Calculated properties

Calculations on the reaction ZnEt* → Zn* + Et* (further dissociation; following ZnEt2 → ZnEt* + Et*; the grafted Zn is bonded to two O of the surface) on bare (101) surface of anatase TiO2 (surface supercell of 1.16 nm²) with r²SCAN+rVV10 yield a d(C-Ti) of the new bond, product of 2.12 Å.